Calculated properties

| Compound | Space group | Functional | Remark | Result |
|---|---|---|---|---|
| O$_{4}$Sr$_{3}$ | C2/m | r²SCAN | without LO-TO splitting | top zone-centre optical mode 989 cm⁻¹ |
| GeNa$_{2}$Se$_{4}$Zn | I$\bar{4}$2m | PET-MAD, quasi-harmonic to first order (on a structure that the potential relaxed and DFT didn't) | - | average linear thermal expansion coefficient at 300 K (machine-learning potential) 34.5 ppm/°C; thermodynamic Grüneisen parameter at 300 K computed with a machine-learned interatomic potential 1.75; a-axis CTE at 300 K (MLIP) 48.4 ppm/°C; coefficient of thermal expansion in the b direction at 300 K calculated with a machine learning interatomic potential 48.4 ppm/°C; thermal expansion coefficient along the c axis at 300 K from a machine-learned potential 6.8 ppm/°C |